Computed values

r²SCAN+rVV10 gives the Al<sub>6</sub>CuNi<sub>5</sub> (010) surface (Cmmm, #65) (slab thickness = 18.3 Å) (remark: doubtful: it includes the strain energy of another functional's geometry) a surface energy σ of 2.02 J/m².

r2SCAN meta-GGA gives InAl (P4/mmm, #123) a mass density of 5.534 g/cm3, an average nearest-neighbor distance ⟨d<sub>NN</sub>⟩ of 3.072 angstrom, an average distance between Al and its 12 nearest neighbours of 3.115 angstrom and an average distance between In and its 12 nearest neighbours of 3.115 angstrom.

MACE-MPA-0 (machine-learned potential) gives AgYCaGe (C2/m, #12) a K<sub>0</sub> of 52 GPa.

DFT (PBEsol) gives a Sn-on-Bi substitution (site 1 of 2) in Bi₂FeAlO₆ (No. 146) (sublattice concentration 1/8) (remark: not the ground state) a substitutional energy of 0.01 eV.

DFT (PBEsol) gives Zn<sub>4</sub>Li<sub>4</sub>As<sub>3</sub>P (P-43m, #215) a lattice parameter along the a axis of 5.829 angstrom.

DFT (PBE) gives Si replacing Al (SiAl) (site 1 of 2) in AlGaInP<sub>3</sub> (P3m1, #156) (1/6 substitution) (remark: doubtful) a total spin moment per cell of 0.371 Bohr magnetons and a maximum local spin moment of 0.050 Bohr magnetons.

vdW-DF-C09 predicts that neutral interstitial N (N<sub>i</sub>) in C16 CuAl<sub>2</sub> (cell size N<sub>atoms</sub> = 24) has a D(E) averaged from about 0.4 eV below to about 0.4 eV above E<sub>F</sub> of 0.309 states/eV per atom.

DFT (PBE) gives Co3CuAg2Sn2 (Pmm2) (remark: doubtful) a formation energy of 0.27 eV/atom.

PET-OMat-S (machine-learned potential) gives PtNi<sub>2</sub>CoHf<sub>2</sub>Si<sub>4</sub> (Cm, #8) a Hill-averaged shear modulus G<sub>H</sub> of 71.22 GPa, a VRH Young's modulus of 188.4 GPa, a max. Γ phonon freq. (computed cell) of 523.4 1/cm and an E<sub>mix</sub> (ref. Hf<sub>2</sub>CoNi<sub>3</sub>Si<sub>4</sub> and Hf<sub>2</sub>CoPt<sub>3</sub>Si<sub>4</sub>, both Cm) of -3.611 meV per atom.

optB88-vdW gives the (11-20) surface of Hf2Ti2CN3 (R-3m) (6.3 Å film) (remark: doubtful: it includes the strain energy of another functional's geometry) a surface energy σ of 3.19 J/m².

DFT (PBEsol) gives the (001) facet of gray tin (Sn) (slab thickness 6.5 Å, H-passivated) an IP of 5.03 eV.

DFT (PBE) predicts that Sn<sub>2</sub>S<sub>3</sub>Se (Ima2, #46) has a lattice parameter along the a axis of 7.618 angstrom, a cell parameter along the b axis of 10.66 angstrom, a cell length c of 7.488 angstrom, a mass density of 4.509 g/cm3, an average nearest-neighbor distance ⟨d<sub>NN</sub>⟩ of 2.624 angstrom and an average distance between Se and its 3 nearest neighbours of 2.722 angstrom.